Task: estimate the optPBE-vdW result for cesium lithium chloride (CsLiCl$_2$) in P4/nmm, #129.
Answer: formation energy -2.15 eV/atom

Task: estimate the r2SCAN meta-GGA result for calcium gold arsenide (CaAuAs) in P$\bar{6}$m2, #187 (uniaxial strain ε = +3% along [1$\bar{1}$00]).
Answer: lattice constant a 4.441 Å, lattice constant c 4.135 Å, density 7.519 g/cm³, mean distance to the nearest neighbour 2.758 Å, shortest distance from Au to its first shell of neighbours 2.526 Å and longest distance from Au to its first shell of neighbours 2.539 Å